First-principles data

Within r²SCAN, monoclinic Cu₃B₂P₃O₁₅H₃ [#9] is found to have a net magnetization of 0.04 μ_B/atom.
C6H4BF3O2 [P-1] was studied in r2SCAN+rVV10, where its elastic stiffness C11 equals 17.5 GPa, its elastic stiffness C12 equals 12.1 GPa, its elastic stiffness C13 equals 13.0 GPa, its elastic stiffness C22 equals 36.5 GPa, its elastic stiffness C23 equals 1.9 GPa and its elastic stiffness C33 equals 42.2 GPa.
tetragonal Ta₅GaSn₂ intermetallic [#140] was studied in r²SCAN, where its real part of the dielectric function at 633 nm equals 3.9 and its optical dielectric constant (imaginary part, 633 nm) equals 22.
Within r²SCAN, monoclinic Ti₆VAl₅ intermetallic [#10] is found to have a logarithmic derivative of the magnetic moment with respect to volume of 2.21 and a B of 114 GPa.
rhombohedral BaSc₂Pt₉ intermetallic [#166] was studied in r²SCAN, where its computed energy gap including spin-orbit interaction equals 0.00 eV.
Within r²SCAN, tetragonal LaNiRhIn₂ intermetallic [#129] is found to have an absorptive part of the interband relative permittivity at 0.5 eV of 77, an absorptive part of the interband relative permittivity at 0.75 eV of 52, an absorptive part of the interband relative permittivity at 1 eV of 40, an absorptive part of the interband relative permittivity at 1.25 eV of 22, an absorptive part of the interband relative permittivity at 1.5 eV of 20 and an absorptive part of the interband relative permittivity at 2 eV of 18.
Within r²SCAN, orthorhombic BaPdSn₄ intermetallic [#63] is found to have a Bader volume averaged over Ba sites of 26.8 Å³, a Bader volume averaged over Pd sites of 21.9 Å³ and a Bader volume averaged over Sn sites of 28.1 Å³.
orthorhombic cesium zinc iodide CsZnI₃ [#36] was studied in r2SCAN+rVV10, where its hole effective mass along a equals 0.96 mₑ, its m*h,b equals 2.0 mₑ and its c-axis hole mass mh,c equals 5.0 mₑ.